Computed values

When β-gallium selenide (+0.5% uniaxial strain along [0001]) is calculated with rev-vdW-DF2, the median photon energy of the optical transitions is 4.316 eV, the strain-induced change in total energy is 0.001 meV atom⁻¹ and the tension-positive uniaxial stress is 0.160 GPa.
When zinc metagermanate ilmenite (-0.75% biaxial strain in the (11-20) plane) is calculated with r²SCAN, the median photon energy of the optical transitions is 10.78 eV, the strain-induced change in total energy is 1.358 meV atom⁻¹ and the mean in-plane normal stress in the tension-positive convention is -2.702 GPa.
When Ca4Ga6O12S [I-43m, #217] is calculated with r²SCAN, the median photon energy of the optical transitions is 9.291 eV.
When perovskite SrBiO3 is calculated with mBJ, the median photon energy of the optical transitions is 4.396 eV.
We ran r²SCAN on LiSeAsS [Cm, #8] (+0.5% biaxial strain in the (100) plane) and found that its median photon energy of the optical transitions is 1.362 eV.
When hydrogen fluoride [Fm-3m, #225] (at 1.5 GPa) is calculated with rev-vdW-DF2, the median photon energy of the optical transitions is 7.222 eV.
We ran r2SCAN+rVV10 on copper scandium aluminum oxide (CuSc2AlO5) [P3m1, #156] and found that its median photon energy of the optical transitions is 7.282 eV.
We ran PBEsol on delafossite AgAlO2 [R-3m] (-0.75% uniaxial strain along [11-20]) and found that its median photon energy of the optical transitions is 4.838 eV, its strain-induced change in total energy is 0.596 meV atom⁻¹ and its tension-positive uniaxial stress is -2.098 GPa.